Computed values

Q: What does optB88-vdW//rev-vdW-DF2 give for the elementary step CF* -> C* + F* on the Ir(211) surface (remark: not checked against measurements)?
A: The reaction energy (each species adsorbed separately) is -0.21 eV.

Q: What does B3LYP-D4/C-PCM give for the third transition state in the aqueous cleavage of the Si-N bond of Si(NH2)3-NH2 (a cluster model of silicon nitride) by HO2⁻ (keeping its O-O bond) (3 further explicit waters, etchant at 1 mol/L, associative path; at this point: Si-N breaks)?
A: The Si-N distance (bond to the leaving group) is 2.596 Å and the magnitude of the imaginary frequency is 109 cm-1.

Q: What does transition-state theory on r²SCAN+rVV10 give for Mo(CO)6 adsorbed on a full inhibitor layer of pyrrole (bound by pyrrole → C4H4N* + ½ H2; 4.6 per nm²), less one molecule per cell, on Mo(110) (clean surface) (surface cell area 1.54 nm²) (remark: not checked against measurements; with estimated vibrations)?
A: The log10 of the rate constant of molecular desorption in s⁻¹ (150 °C) is 12.5.

Task: estimate the HSE06 result for interstitial H near the interface of Si3N4 on the polar faces of Al0.25Ga0.75N (3.6 Å into the Al0.25Ga0.75N from interface 1, the metal face, (0001), of Al0.25Ga0.75N against Si3N4, bonded to 1 N at charge +1, bonded to 1 Al + 2 Ga at charge -1, Fermi level at the VBM of Al0.25Ga0.75N, against H2 molecules) (remark: one site in one model; the H stays a proton, with its electrons on the stack's own atoms; not checked against measurements).
Answer: formation energy (charge 0) 2.47 eV

Q: What does HSE06 give for a La–vacancy defect pair (La_Hf–Va_O) in monoclinic HfO₂ (charge +2, spin 1/2, on the O site with 3 Hf at a mean 2.08 Å, about C1 symmetry, nucleus: Hf with 7 O at 2.03 to 2.59 Å, 2.59 Å from the atom with the most spin)?
A: The net spin on the atom (in its Voronoi cell) is -0.003 electrons and the net d spin on the atom (in its PAW sphere) is -0.003 electrons.

Q: What does HSE06 on r²SCAN geometries give for an In atom (bonded to 5 O at 2.04 to 2.22 Å) in a-InGaZnO (In:Ga:Zn = 1:4:1) (non-defective cell, melt-quench realization 2) (remark: such values missed their lab check, which had only other elements; a learned potential made the glass)?
A: The quadrupole coupling C_Q of ¹¹⁵In is -272 MHz.

Q: What does r²SCAN ΔSCF on r²SCAN+rVV10 geometries give for a surface F atom (bonded to Zr; level with the surface's top heavy atom; one of 3 alike) of fluorinated m-ZrO₂(1̄11) slab with 18.0 F atoms per nm² of surface (remark: its lab check passed, but had no case like this; the surface is metastable, as it has a lower form)?
A: The core-level F 1s binding energy (from the vacuum level, calibrated to one measured line) is 690.87 eV.

Q: What does rev-vdW-DF2 give for Mo(OH)Cl₄ on Si-terminated tetragonal MoSi₂(112)?
A: The net Bader charge on the adsorbate is -2.13 e, the work function change on adsorption (one adsorbate per 1.24 nm²) is 0.53 eV and the highest harmonic wavenumber of the adsorbate is 3558 cm-1.

Q: What does LAK on r²SCAN geometries give for an O atom (neighbours In at 2.07 Å (which has 4 O), Zn at 2.21 Å (5 O), In at 2.27 Å (5 O), In at 2.30 Å (4 O); 2.76 Å from the defect) at an O vacancy (charge +1; the missing O was bonded to 1 In, 1 Ga and 1 Zn; nearest metals In at 2.3 Å, Zn at 2.3 Å, Ga at 2.6 Å, Zn at 3.2 Å and Zn at 3.4 Å) in InGaZnO₄ (amorphous, low density, 5.53 g/cm³) (remark: a learned potential made the glass; it may ionize in a larger cell)?
A: The net s spin on the atom (in its PAW sphere) is 0.011 electrons and the net p spin on the atom (in its PAW sphere) is 0.073 electrons.

Q: What does r²SCAN+rVV10 give for a rearranged F-bearing amorphous SiO₂ surface at an adsorbed HF coverage of 5.5 nm⁻² (1.45 nm² supercell) (remark: a rebuilt layer, which a real surface needn't reach; one patch of a glass that a learned potential made)?
A: The mean Bader charge before the modification (surface O bonded to 1 H of the added atoms) is -1.68 e, the mean Bader charge after the modification (surface O bonded to 1 H of the added atoms) is -1.50 e, the mean length of the intact back bonds to Si before the modification (surface O bonded to 1 H of the added atoms) is 1.614 Å and the mean length of the intact back bonds to Si after the modification (surface O bonded to 1 H of the added atoms) is 1.593 Å.

Q: What does detailed balance with unit sticking on rev-vdW-DF2 give for CH₃CH₂CH₃ on the Si-terminated C49-TiSi₂(021) surface (a < c < b) (remark: this method missed its lab check on binding energies)?
A: The log10 of the desorption rate constant in s⁻¹ (200 °C) is 12.4, the log10 of the desorption rate constant in s⁻¹ (300 °C) is 12.7 and the log10 of the desorption rate constant in s⁻¹ (400 °C) is 12.9.

Task: estimate the r²SCAN-D4//ωB97X-D3(BJ) result for the reaction MoCl₃I(g) + e⁻ → MoCl₃⁻(g) + I(g) (remark: not checked against measurements).
Answer: thermochemical threshold energy at 0 K 0.07 eV

Task: estimate the ωB97M-V//ωB97X-D3(BJ) result for the reaction GaBr₂(g) → GaBr(g) + Br(g) (remark: not checked against measurements).
Answer: bond dissociation energy at 0 K 1.43 eV

Task: estimate the detailed balance with unit sticking on r²SCAN+rVV10//rev-vdW-DF2 result for CH₃CHCH₂ bound to the (001) face of β-Mo₂N terminated by both molybdenum and nitrogen (remark: the same calculation in rev-vdW-DF2 missed its lab check on binding energies).
Answer: log10 of the desorption rate constant in s⁻¹ (200 °C) -0.3, log10 of the desorption rate constant in s⁻¹ (300 °C) 2.9 and log10 of the desorption rate constant in s⁻¹ (400 °C) 5.2

Q: What does r²SCAN-D4/SMD//B3LYP-D4 give for the cleavage of the Ge-H bond in Ge(GeH₃)₂F-H (Ge cluster model) by aqueous OH⁻ (3 added explicit waters, c(etchant) = 1 mol/L, along the associative path) (remark: this method missed its lab check; rough, as its top isn't a saddle; ωB97M-V's barriers for Ge and SiGe are far above those from measured etch rates)?
A: The Gibbs energy barrier at 25 °C (largest rise from the reactants or any minimum reached first) is 89.4 kJ/mol and the log10 of the Eyring rate per bond in s⁻¹ (25 °C, 1 mol/L of etchant) is -2.9.

Q: What does r2SCAN give for the Σ99 (7 7 10)[1-10] symmetric tilt grain boundary in bcc Ta (remark: may depend on the cell's size)?
A: The shortest Ta-Ta distance is 2.56 Å.

Task: estimate the r²SCAN+rVV10 result for trisilylamine adsorbed on Ru(0001), with a full layer of H in fcc hollows (undissociated, 0.99 molecules/nm²).
Answer: net Bader charge on the adsorbate -0.01 e and work function change on adsorption -0.09 eV

Task: estimate the r²SCAN+rVV10 result for a free-standing (11-20) film of 5 cation layers cut from hexagonal (P-3m1) La2O3 (Miller indices referred to a 3.9 × 3.9 × 6.1 Å cell, clean surface) (remark: not checked against measurements).
Answer: surface stress along the cell's 6.08 Å edge (positive if tensile) -0.34 N/m, surface stress perpendicular to the cell's 6.08 Å edge (positive if tensile) 1.50 N/m and magnitude of the shear surface stress along the cell's 6.08 Å edge 1.06 N/m

Task: estimate the r2SCAN result for a P-on-N substitution in c-BN.
Answer: distance from the P atom to its nearest neighbour, B (charge +1) 1.75 Å, displacement of the P atom from the lattice site (charge +1) 0.03 Å, distance from the P atom to its nearest neighbour, B (charge 0) 1.75 Å and displacement of the P atom from the lattice site (charge 0) 0.00 Å

Q: What does transition-state theory on r²SCAN+rVV10 give for the reaction O-H* + Hf(OtBu)4 → O-Hf(OtBu)3* + tBuOH (Hf(OtBu)4 = tetrakis(tert-butoxo)hafnium) on Cu₂O(100) surface bearing 5.6 bridging OH groups per nm², representing the native oxide of copper (1.43 nm² supercell, gas pressure 10 Pa) (remark: this method missed its lab check on sticking probabilities; crowded by its periodic images; includes a rearrangement of the surface)?
A: The Arrhenius activation energy of the reaction from the adsorbed state (250 °C) is 0.26 eV, the log10 of the prefactor of the reaction from the adsorbed state in s⁻¹ (250 °C) is 13.2 and the log10 of the rate constant of the reaction from the adsorbed state in s⁻¹ (250 °C) is 10.7.

Task: estimate the PBEsol ΔSCF on r²SCAN+rVV10 geometries result for a surface Si atom (bonded to 3 Si, and to In of the adsorbate; 1.2 Å below the adsorbate-free surface's top heavy atom; one of 2 alike) beside reacted InMe3 (split into CH3In (on Si) and 2 × CH3 (on Si)) on Si(100)-(2×1), with one H on each dimer atom (coverage 0.85 per nm²) (remark: its lab check passed, but had no case like this; other products may be lower).
Answer: core-level Si 2p3/2 binding energy (from the vacuum level of the adsorbate-free surface, calibrated to one measured line) 103.82 eV and core-level Si 2p3/2 binding-energy shift (relative to the substrate's own line) -0.17 eV

Task: estimate the RPBE result for interstitial O in cubic Al₂Pt (Fm3̄m) (remark: not checked against measurements).
Answer: formation energy relative to that of O's most stable site (extreme Pt-rich limit, where a native defect costs no energy) 0.00 eV, formation energy relative to that of O's most stable site (extreme Al-rich limit, where a native defect costs no energy) 1.32 eV and formation energy relative to that of O's most stable site (chemical potentials midway between their two extremes) 0.61 eV

Task: estimate the r²SCAN+rVV10 result for Pca2_1 Hf₀.₅Zr₀.₅O₂:(Y,Ce) with 6.25% Y and 3.12% Ce on the cation sublattice and 1.56% charge-compensating V_O on the O sublattice (zero pressure, one Zr₁₅Hf₁₄Y₂CeO₆₃ SQS).
Answer: mean Born effective charge of Y 4.00 e, mean Born effective charge of Hf 5.23 e, mean Born effective charge of Zr 5.31 e, mean Born effective charge of Ce 5.26 e and mean Born effective charge of O -2.64 e

Q: What does r²SCAN+rVV10 give for a shorted FeCAP made of (001)-oriented Pca21 Hf₀.₅Zr₀.₅O₂ and (111)-oriented, titanium-terminated TiN electrodes (8 cation planes thick, ordered alloy, rock-salt TiN strained to fit the film, abrupt single-domain model, polarization counted from cubic fluorite, polarized from bottom to top, with one O moved from the film's outermost layer into the electrode at the bottom interface, one per 79 Å², neutral cell, planes counted from the interface that the polarization points away from) (remark: not checked against measurements; an electrode reconstructed; the vacancy moved or changed its form; the defect is spread over several sites; the film became distorted at an interface)?
A: The mean cation Bader charge in cation plane 7 is 2.54 e and the mean cation Bader charge in cation plane 8 is 1.96 e.